DFT results

DFT-r2SCAN predicts that Cu2Ni5 in C2/m, No. 12 has a ρ of 9.263 g/cm3, a mean nearest-neighbor separation of 2.448 Å, a lattice constant a of 7.833 Å, a cell length b of 3.520 Å, a c lattice constant of 5.525 Å and a lattice parameter β (conventional cell) of 98.12 °.

DFT-PBEsol gives Pd2Au4In5Sn3 in P1, No. 1 a ρ of 10.44 g/cm3, a mean nearest-neighbor separation of 2.724 Å, a lattice constant a of 7.000 Å, a cell length b of 7.078 Å, a c lattice constant of 7.721 Å and an average bond length from Sn to its 5 closest atoms of 2.793 Å.

DFT-PBEsol predicts that Co5Sb4 in I4/m, No. 87 has a ρ of 8.718 g/cm3, a mean nearest-neighbor separation of 2.490 Å, a lattice constant a of 9.117 Å, a c lattice constant of 3.583 Å and an average bond length from Co to its 9 closest atoms of 2.535 Å.

HSE06+D3 predicts that ordered W0.5Mo0.5S0.5Te1.25Se0.25 in Cm, No. 8 has a ρ of 8.048 g/cm3, a mean nearest-neighbor separation of 2.530 Å, a lattice constant a of 11.63 Å, a cell length b of 6.733 Å, a c lattice constant of 8.162 Å and a lattice parameter β (conventional cell) of 120.0 °.

DFT-r2SCAN predicts that wurtzite-stannite Ag2HgSnS4 has a ρ of 5.566 g/cm3, a mean nearest-neighbor separation of 2.463 Å, a lattice constant a of 8.073 Å, a cell length b of 7.213 Å, a c lattice constant of 6.796 Å and an average bond length from S to its 4 closest atoms of 2.527 Å. Experimentally, Ag2HgSnS4 (orthorhombic) has a density of 5.774 g/cm³ (calculated from lattice parameters, X-ray).

r2SCAN+rVV10 predicts that ordered Sn0.5Ge0.5Se0.375S0.125Te0.5 in Cm, No. 8 has a ρ of 5.835 g/cm3, a mean nearest-neighbor separation of 2.683 Å, a lattice constant a of 9.404 Å, a cell length b of 8.178 Å, a c lattice constant of 12.33 Å and a lattice parameter β (conventional cell) of 112.0 °.

DFT-PBEsol gives ordered Mg0.25Hg0.5Zn0.25Se in I-42m, No. 121 a ρ of 6.319 g/cm3, a mean nearest-neighbor separation of 2.517 Å, a lattice constant a of 5.985 Å, a c lattice constant of 11.84 Å, an average bond length from Hg to its 4 closest atoms of 2.653 Å and an average bond length from Mg to its 4 closest atoms of 2.583 Å.

DFT-r2SCAN gives ScInZnN in Cmcm a ρ of 5.859 g/cm3, a mean nearest-neighbor separation of 2.428 Å, a lattice constant a of 3.526 Å, a cell length b of 17.78 Å, a c lattice constant of 4.324 Å and an average bond length from Sc to its 2 closest atoms of 2.124 Å.